Simulation summary

compound & symmetry & case & expt. & theory & result \\
\hline
NaNdS$_2$ & R$\bar{3}$m, No. 166 & - & - & DFT (r2SCAN) & volume 24.5 Å³/atom \\
VCo$_2$Zn & Fm$\bar{3}$m, No. 225 & - & - & DFT (r2SCAN) & bulk modulus 187 GPa \\
In$_4$AlN$_5$ & Cm, No. 8 & - & - & DFT (r2SCAN) & volume 14.4 Å³/atom \\
YAgS$_2$ & R$\bar{3}$m, No. 166 & $\mathrm{P_{S}}$ & - & r2SCAN, against HSE06's band edges & defect's donor level, below the conduction-band bottom 2.40 eV; defect's acceptor level, above the valence-band top 1.20 eV; defect's deepest level, from the nearer band edge 1.20 eV; peak of the defect's emission 1.48 eV; defect's classical barrier to capture 1.11 eV \\
Zn$_2$MnTe$_3$ & Cmc2$_1$, No. 36 & - & - & DFT (r2SCAN) & formation energy -0.57 eV/atom \\
Ba$_9$Sc$_2$Hf$_6$O$_{23}$F$_2$ & I4/mmm, No. 139 & - & - & DFT (r2SCAN) & formation energy -3.64 eV/atom \\
Zr$_3$Ni$_{12}$In & P$\bar{4}$m2, No. 115 & - & - & DFT (r2SCAN) & shear modulus 86 GPa; Young's modulus 223 GPa \\
Sr$_3$Pd$_2$B$_2$ON$_2$ & I4/mmm, No. 139 & (001) face & - & r2SCAN+rVV10 & surface energy 0.82 J/m2 \\
orthorhombic copper germanium selenide & - & (100) face & - & DFT (r2SCAN) & surface energy 0.32 J/m2 \\
TaO(AsO$_4$) & Pnma, No. 62 & - & - & DFT (r2SCAN) & volume 13.7 Å³/atom \\
Nb$_3$Se$_8$Br$_4$ & C2/m, No. 12 & - & - & r2SCAN+rVV10 & density 4.91 g/cm³; energy above competing phases 35 meV/atom; cohesive energy 3.98 eV/atom \\
GaAl$_3$Sb$_4$ & Pmn2$_1$, No. 31 & $\mathrm{H_{i}}$ & - & r2SCAN+rVV10, against HSE06's band edges & defect's donor level, below the conduction-band bottom 0.99 eV; defect's acceptor level, above the valence-band top 0.35 eV; defect's deepest level, from the nearer band edge 0.35 eV; formation energy of interstitial H⁺ at the valence-band top 1.56 eV \\
germanium & P4$_3$2$_1$2, No. 96 & - & bulk modulus = 76 GPa (Ge-III, st12, pressure derivative fixed at 5, compression) & DFT (r2SCAN) & bulk modulus 63 GPa \\
LaBO3 & C2/c & - & - & r2SCAN+U, at the ground state's structure & estimated depth of Ce³⁺'s 5d level below the conduction band 0.50 eV \\
WO$_2$F & P4/mmm, No. 123 & - & - & DFT (r2SCAN) & bulk modulus 206 GPa \\
CoNi$_4$ & I4/m, No. 87 & double counting: fixed, kelvin: 600 & - & r2SCAN+DMFT at 600 K with a fixed double counting & magnetic ions' share of the states at the poorer edge of the gap by DMFT, taken as 0 if there is no gap or a wide band sets it 0.00 % \\